Simulation summary

orthorhombic SmMnB$_2$ (Pnma), compare: mixture by RPBE (remark: 4f moments left out) → RPBE max. site moment 2.16 μ_B